Simulation summary

Compound	System	Method	Remark	Initial-state chemical shift of the In 1s binding energy from its mean in the defect-free film [eV]	Change in the atom's initial-state In 1s binding energy on introducing the defect [eV]
a-InGaZnO4 model prepared by cooling at 270 K/ps	In atom (bonded to 5 O; to 6 O without the defect; 2.55 Å from the defect) at an O vacancy (charge 0; the missing O was bonded to 2 In and 1 Ga; nearest metals Ga at 1.6 Å, In at 1.7 Å, In at 2.5 Å, In at 3.5 Å and In at 3.5 Å)	r2SCAN	not checked against measurements; a learned potential made the glass; with the core hole its sign may differ	0.14	0.37